With PBE0-D3(BJ)//ωB97X-D3(BJ), we obtain for the gas-phase dissociation SnMeEt → SnMe + C2H5 (remark: not checked against measurements) an energy required to break the bond at T = 0 K of 2.08 eV.

With CCSD(T)//ωB97X-D3(BJ), we obtain for the gas-phase dissociation Hf(MeCp) → Hf + MeCp (remark: not checked against measurements; spin-contaminated; an atom's spin-orbit lowering may be too small) an energy required to break the bond at T = 0 K of 4.34 eV.